DFT results

Task: estimate the rev-vdW-DF2 result for a 5-atom Zn cluster on bare monoclinic HfO2(-111) (lowest form found, unreacted with the surface) (remark: the same calculation in r2SCAN+rVV10 missed its lab check).
Answer: binding energy per atom against isolated adatoms (positive if bound) 0.18 eV, energy to detach one atom as an isolated adatom 0.36 eV, energy per atom relative to the bulk metal 0.67 eV, binding energy per atom against free atoms (positive if bound) 0.44 eV and energy to split into adsorbed clusters of 3 and 2 atoms 0.53 eV

Q: What does r2SCAN+rVV10 give for layered perovskite Sr3Ti2O7 (Ruddlesden-Popper) with 2 La and 2 Na in place of Sr for every 2 formula units (lowest arrangement found, stress-free, space group Cc, the ideal Ruddlesden-Popper cell's axes a ≤ b) (remark: not checked against measurements; includes local shifts around the defects)?
A: The mean polar displacement of Ti along a is 0.006 Å, the mean polar displacement of Ti along b is 0.006 Å and the mean polar displacement of Ti along c is 0.098 Å.

Q: What does r2SCAN on r2SCAN+rVV10 geometries give for a C atom (in C13H17Hf; bonded to 3 H and C; one of 2 alike) of the adsorbed product of the step O-H* + Hf(MeCp)2Me(OMe) → O-Hf(MeCp)2Me* + MeOH on (101) face of alpha-cristobalite SiO2 carrying 4.9 hydroxyls per square nanometre as single silanols (adsorbed at a surface density of 0.61 × 10¹⁴ per cm²) (remark: the product may have lower forms)?
A: The Bader charge of C (ground state) is -0.01 e, the Bader charge of C (with the core hole, counting its charge) is -1.15 e, the adsorbate's gain of Bader electrons with the core hole (which overstates the charge transfer) is 0.05 and the range of the initial-state C 1s shifts over the like atoms (highest less lowest) is 0.35 eV.

Task: estimate the optB88-vdW//rev-vdW-DF2 result for Ti(N(CH3)2)3 adsorbed on N/Ti-terminated TiN(100) (remark: the same calculation in rev-vdW-DF2 missed its lab check).
Answer: formation energy (against Ti(s), CH4(g), NH3(g) and H2(g)) 1.77 eV

Task: estimate the LAK with a full core hole on r2SCAN geometries result for an O atom (neighbours Ga at 1.86 Å (which has 4 O), Zn at 1.93 Å (4 O), In at 2.05 Å (5 O)) in low-density amorphous structure of InGaZnO4 at 5.53 grams per cubic centimetre (quenched, defect-free, sample ID 3, 1 eV broadening applied, energy calibrant: measured ZnO peak) (remark: not checked against measurements; a learned potential made the glass).
Answer: peak cross-section of the O K-edge absorption (1st of 2 peaks) 0.95 Mb and peak cross-section of the O K-edge absorption (2nd of 2 peaks) 0.61 Mb

Q: What does HSE06 ΔSCF give for the mean line of the regular Si atoms inside the Si in a stack of SiO2 on Si(001) under 1.5% biaxial tension (remark: one small model of the interface)?
A: The core-level Si 2p binding energy (from the valence band maximum of Si, calibrated to one measured line) is 99.30 eV.

Q: What does rev-vdW-DF2 give for adsorbed MoOCl3 on tetragonal MoSi2(112) (Si termination, 12.1 O/nm² preadsorbed) (in-plane cell area 1.24 nm²) (remark: the surface itself rearranges; it may split as it lands; the layer has a lower arrangement that the search missed; may include a further rebuilding of the surface)?
A: The net Bader charge on the adsorbate is -0.14 e, the work function change on adsorption is -0.23 eV and the highest harmonic wavenumber of the adsorbate is 1000 cm-1.

Q: What does harmonic transition-state theory on optB88-vdW//rev-vdW-DF2 give for the bond-breaking step that turns adsorbed CH3CH(CH3)CH3 into adsorbed CH3CH(CH2)CH3 plus hydrogen adatom on Al/Sc-terminated Al3Sc(111) (remark: the same calculation in rev-vdW-DF2 missed its lab check on barriers)?
A: The log10 of the forward rate constant in s⁻¹ (200 °C) is -0.8, the log10 of the forward rate constant in s⁻¹ (300 °C) is 1.4, the log10 of the forward rate constant in s⁻¹ (400 °C) is 3.0, the log10 of the backward rate constant in s⁻¹ (300 °C, per site at unit coverages) is 3.4 and the log10 of the reaction probability per collision from the gas (300 °C) is -9.5.

Q: What does r2SCAN give for an O atom (bonded to 3 Ga at 1.87 to 1.93 Å) (the lower in coupling of 2 such) in amorphous Ga-Zn-O with Ga:Zn = 2:1 (pristine, quenched model 1) (remark: such values missed their lab check; a learned potential made the glass)?
A: The quadrupole coupling C_Q of ¹⁷O is 5.56 MHz and the field-gradient asymmetry η is 0.48.

Q: What does HSE06 (partly with r2SCAN force constants) + T-matrix and Boltzmann transport give for interstitial O in wurtzite AlN (P63mc) (charge +1, 1 unpaired electron, no free-carrier scattering, 1e20 defects/cm³) (remark: the same calculation in r2SCAN missed its lab check on dopants that give free carriers; the defect's scattering is probably a little low; leaves out scattering by the defect's spin or reorientation)?
A: The lattice thermal conductivity at 300 K (perpendicular to c) is 191 W/(m K) and the lattice thermal conductivity at 300 K (along c) is 175 W/(m K).

Q: What does rev-vdW-DF2 give for CH3 adsorbed on Mo(110) precovered with 2.7 CH2CHCH2 per nm² (1.12 nm² cell)?
A: The shortest bond from adsorbate C to surface Mo is 2.30 Å and the C-H bond length within the adsorbate is 1.12 Å.

Q: What does r2SCAN give for the Σ39 (111) twist grain boundary in fcc Al (remark: this method missed its lab check)?
A: The grain boundary energy is 0.319 J/m² and the excess volume per area is 0.20 Å.

Task: estimate the r2SCAN result for V_O near the interfaces of SiO2 on polar-terminated GaN (5.9 Å deep in a-SiO2 on N-face GaN (000-1), interface 2, 2 Si neighbours) (remark: one site in one model; includes a wider rearrangement of the stack; not converged with the cell's size; the same calculation in HSE06 missed its lab check).
Answer: effective correlation energy U (charge +1) -0.69 eV

Task: estimate the PBEsol result for HfO2:Sr (Pca2₁, 3.12% cation-site substitution, 1.56% of O sites vacant for charge balance) (Hf31SrO63 SQS (one configuration), (001) film strained biaxially by 0%, collective polarization reversal, o-t-o path) (remark: the same calculation in r2SCAN+rVV10 missed its lab check; the tetragonal structure is distorted; real films switch at far lower fields).
Answer: intrinsic coercive field from the path's steepest slope (forward) 16.9 MV/cm and intrinsic coercive field from the path's steepest slope (backward) 10.8 MV/cm

Task: estimate the LDA result for HfO2:Mg (Pca2₁, 3.12% cation-site substitution, 1.56% of O sites vacant for charge balance) ((111) film, equibiaxial strain -1%, one SQS realization (Hf31MgO63), lowest unconstrained path found for polarization switching in 32 f.u.) (remark: not checked against measurements).
Answer: switching barrier 36.1 meV per formula unit

Q: What does r2SCAN+rVV10 give for Be-Sn co-doped wurtzite GaN with 8.33% Be and 8.33% Sn on the cation sites (σ = 0, single SQS configuration, Ga40Be4Sn4N48)?
A: The mean Born effective charge of N (perpendicular to c) is -2.63 e and the mean Born effective charge of N (along c) is -2.76 e.

Task: estimate the PBEsol result for Rh (Fm-3m) (in tension along [110], other stresses relaxed) (remark: not checked against measurements).
Answer: engineering tensile strain at the peak stress 10 %

Task: estimate the PBE0-D3(BJ)//ωB97X-D3(BJ) result for the gas-phase dissociation SnCl3(NMe2) → SnCl2(NMe2) + Cl (remark: not checked against measurements).
Answer: bond dissociation energy at 0 K 3.18 eV

Task: estimate the PBE0-D3(BJ)//ωB97X-D3(BJ) result for O atom loss from gaseous SeOF3 to form SeF3 (remark: not checked against measurements).
Answer: bond dissociation energy at 0 K 2.66 eV

Task: estimate the ωB97M-V//ωB97X-D3(BJ) result for the gas-phase dissociative electron attachment e⁻ + norbornadiene → C7H7⁻ (SMILES C1=CC2C=C[C]1C2) + H (parent molecule: bicyclo[2.2.1]hepta-2,5-diene) (remark: not checked against measurements).
Answer: thermochemical threshold energy at 0 K 4.02 eV

Q: What does LAK on r2SCAN geometries give for an O atom (bonded to 3 In and 1 Ga; to 2 In and 1 Ga without the defect; 3.32 Å from the defect) at interstitial H (charge +1; as a hydroxyl; nearest metals In at 2.7 Å, In at 2.7 Å, Ga at 2.8 Å, In at 2.8 Å and In at 2.9 Å) in amorphous In-Ga oxide (In:Ga = 1:1) (remark: such values missed their lab check; a learned potential made the glass; includes a lasting rearrangement of the glass)?
A: The quadrupole coupling C_Q of ¹⁷O is -1.87 MHz.

Q: What does ωB97M-V/SMD//B3LYP-D4 give for the second intermediate in the aqueous cleavage of the Si-N bond of Si(NHSiH3)2(OH)-NHSiH3 (a cluster model of silicon nitride) by OH⁻ with N(CH3)4⁺ (3 further explicit waters, etchant at 1 mol/L, its parts already together, associative path; at this point: adduct)?
A: The Si-N Wiberg bond order (bond to the leaving group) is 0.40, the intrinsic atomic orbital charge on the central Si is 1.74 e and the intrinsic atomic orbital charge on the leaving N is -0.95 e.

Task: estimate the PBEsol on HSE06 geometries result for a substitutional lanthanum impurity at the zirconium site (LaZr) in m-O2Zr (charge 0, spin 1/2, about C1 symmetry, nucleus: Zr with 7 O at 2.03 to 2.47 Å, 2.05 Å from the atom with the most spin) (remark: a lower, rearranged state exists; the isotropic part lacks core polarization).
Answer: axial ⁹¹Zr hyperfine coupling b (A∥ = a + 2b) 0.60 MHz

Q: What does r2SCAN+rVV10 give for the reaction NH2* + aniline → NHPh* + NH3 (surface group's replacement) on NH2- and H-passivated Si(100)-2×1 with one of each per dimer, lined up on opposite sides of the dimer row (in-plane supercell area of 1.18 nm²) (remark: not checked against measurements)?
A: The activation barrier (from the adsorbed state) is 1.42 eV, the transition-state energy (relative to the separated reactants) is 0.79 eV, the reverse barrier (from the adsorbed products) is 1.38 eV and the overall barrier (largest rise from any state to a later one, desorption included) is 1.42 eV.

Q: What does optB88-vdW//rev-vdW-DF2 give for AlH3(N(CH3)3)* → AlH2(N(CH3)3)* + H* on Al-terminated RuAl(100) (remark: the same calculation in rev-vdW-DF2 missed its lab check)?
A: The activation barrier from the adsorbed reactant is 0.86 eV and the energy of the transition state relative to the gas-phase reactant is -1.21 eV.

Task: estimate the PBEsol ΔSCF on r2SCAN+rVV10 geometries result for a Cl atom (bonded to Al of the surface; Cl-surface Al 2.12 Å) of the adsorbed product of the step HfCl3* → HfCl2* + Cl* (earlier: HfCl4 dissociates at its bond to Cl) on clean (0001)-oriented α-Al2O3 surface (adsorbed at a surface density of 0.73 × 10¹⁴ per cm²) (remark: not checked against measurements; the product may have lower forms).
Answer: core-level Cl 2p3/2 binding-energy shift (relative to Cl bonded to Hf in gaseous HfCl4) -3.27 eV

Task: estimate the rev-vdW-DF2//r2SCAN+rVV10 result for the reaction O(surface) + F2(g) → 2 F(surface) + 1/2 O2(g) on initially bare bixbyite In2O3(111), after replacing 10.1 O per nm² by 2 F each (1.78 nm² cell) (remark: not checked against measurements; a rebuilt layer, which a real surface needn't reach).
Answer: mean reaction energy (from zero up to this coverage) -4.17 eV

Task: estimate the HSE06 result for O_i near the a-SiO2/a-InGaZnO4 interface (0.4 Å into the amorphous InGaZnO4 from interface 2, bonded to 1 O + 1 Si at charge +1, bonded to 1 Si + 1 Zn at charge -2) (remark: one site in one model; a metastable level; the defect moves or rebonds away from this site; not converged with the cell's size; this method missed its lab check).
Answer: transition level above valence band of amorphous InGaZnO4 (-1/-2) 1.42 eV, transition level below conduction band of amorphous InGaZnO4 (-1/-2) 1.21 eV, transition level above valence band of amorphous SiO2 (-1/-2) 2.57 eV and transition level below conduction band of amorphous SiO2 (-1/-2) 4.90 eV

Q: What does ωB97M-V//PBE0-D3(BJ) give for the gas-phase reaction WHF5 → WF4 + HF (remark: not checked against measurements)?
A: The reaction enthalpy at 298 K is 76.8 kJ/mol, the Gibbs energy of reaction at 298 K and 1 bar is 33 kJ/mol, the Gibbs energy of reaction at 500 K and 1 bar is 3 kJ/mol and the Gibbs energy of reaction at 700 K and 1 bar is -27 kJ/mol.

Q: What does B2GP-PLYP-D3(BJ)//ωB97X-D3(BJ) give for the gas-phase dissociative electron attachment e⁻ + Si(tBu)F3 → SiF3⁻ + tBu (remark: not checked against measurements)?
A: The thermochemical threshold energy at 0 K is 1.55 eV.

Q: What does r2SCAN give for oxygen vacancy near the Si4O5N2/Si(001) interface (4.7 Å into the amorphous Si4O5N2 from interface 1, total charge 0, reaction: among the atoms of Si-Si + a free H atom, a step that forms Si-H) (remark: one path at one site in one model; a more direct path may be much lower; a doubtful saddle; no saddle lies above both ends; more than one step, with one saddle converged; not checked against measurements)?
A: The reverse barrier is 3.01 eV.

Q: What does ωB97X-D3(BJ) give for gaseous Ir(EtCp)(C2H4)2 (name: (ethylcyclopentadienyl)bis(ethylene)iridium)?
A: The shortest Ir-C distance (center to ligand) is 2.100 Å, the longest Ir-C distance (center to ligand) is 2.285 Å, the C2H4-Ir-C2H4 angle is 95 degrees, the smallest C2H4-Ir-EtCp angle is 132 degrees and the largest C2H4-Ir-EtCp angle is 133 degrees.